## MgAl2SnP4 [I-4]
DFT-r2SCAN results
electronic dielectric permittivity ε$_{el}$ (r2SCAN meta-GGA): 7.92

## YGaAs$_{2}$ [Pmc2$_{1}$]
DFT-r2SCAN results
electronic dielectric permittivity ε$_{el}$ (r2SCAN meta-GGA): 13.79

## Ge$_{2}$Po$_{3}$O$_{10}$ [P$\bar{1}$]
DFT-r2SCAN results
electronic dielectric permittivity ε$_{el}$ (r2SCAN meta-GGA): 5.20

## CsAsO$_{3}$ [P$\bar{4}$2$_{1}$c]
DFT-r2SCAN results
electronic dielectric permittivity ε$_{el}$ (r2SCAN meta-GGA): 2.66

## gallium(III) selenide [P3$_{1}$]
DFT-r2SCAN results
electronic dielectric permittivity ε$_{el}$ (r2SCAN meta-GGA): 6.87
experiment: Ga2Se3 (phase not stated): electronic permittivity 8.9

## chalcopyrite zinc germanium arsenide [I$\bar{4}$2d]
DFT-r2SCAN results
electronic dielectric permittivity ε$_{el}$ (r2SCAN meta-GGA): 13.58

## MgCd2PI3 [Pm]
DFT-r2SCAN results
electronic dielectric permittivity ε$_{el}$ (r2SCAN meta-GGA): 4.79

## LiVCl6 [R-3]
DFT-r2SCAN results
electronic dielectric permittivity ε$_{el}$ (r2SCAN meta-GGA): 7.08

## CsInO$_{2}$ [I$\bar{4}$2d]
DFT-r2SCAN results
electronic dielectric permittivity ε$_{el}$ (r2SCAN meta-GGA): 3.57

## Rb$_{2}$NaSbSe$_{2}$S$_{2}$ [Fmm2]
DFT-r2SCAN results
electronic dielectric permittivity ε$_{el}$ (r2SCAN meta-GGA): 4.16

## Mg$_{2}$ZnF$_{6}$ [P4$_{2}$/mnm]
DFT-r2SCAN results
electronic dielectric permittivity ε$_{el}$ (r2SCAN meta-GGA): 2.09

## zinc metasilicate [P2$_{1}$]
DFT-r2SCAN results
electronic dielectric permittivity ε$_{el}$ (r2SCAN meta-GGA): 2.69

## lithium metavanadate [R3c]
DFT-r2SCAN results
electronic dielectric permittivity ε$_{el}$ (r2SCAN meta-GGA): 5.54

## Be3TeSe2 [Imm2]
DFT-r2SCAN results
electronic dielectric permittivity ε$_{el}$ (r2SCAN meta-GGA): 6.09

## KSi$_{3}$As$_{3}$ [Cmc2$_{1}$]
DFT-r2SCAN results
electronic dielectric permittivity ε$_{el}$ (r2SCAN meta-GGA): 7.39

## Cs2HgSnTe4 [P4/nbm]
DFT-r2SCAN results
electronic dielectric permittivity ε$_{el}$ (r2SCAN meta-GGA): 6.83